Compound, Symmetry, Method, Result
Ni2PdF6, No. 162, r²SCAN+U, volume magnetization μ0M 0.22 T
MgVIr2, No. 123, r2SCAN, volume magnetization μ0M 0.13 T; DOS spin polarization at EF 21 %
Hf4CuGe, No. 97, r2SCAN, volume magnetization μ0M 0.062 T; DOS spin polarization at EF -5 %
VW3Cr4, No. 123, r2SCAN, volume magnetization μ0M 0.099 T; DOS spin polarization at EF -27 %
CaScAs, No. 139, r2SCAN, volume magnetization μ0M 0.12 T; DOS spin polarization at EF 48 %
Sc5IrPt4, No. 123, r2SCAN, volume magnetization μ0M 0.007 T; DOS spin polarization at EF 5 %
Co3Pd, No. 194, r2SCAN, volume magnetization μ0M 1.46 T; DOS spin polarization at EF -38 %
GdU4N4S5, No. 139, r2SCAN, volume magnetization μ0M 0.098 T; DOS spin polarization at EF -98 %
VNi15Cu4, No. 123, r2SCAN, volume magnetization μ0M 0.35 T; DOS spin polarization at EF -56 %
CrNi7As2Te2, I4/mmm, r2SCAN, volume magnetization μ0M 0.18 T; DOS spin polarization at EF 69 %
Cs3Ca(AsO4)2, C2/m, r2SCAN, volume magnetization μ0M 0.044 T
CsPuCl5, No. 71, r²SCAN+U, volume magnetization μ0M 0.19 T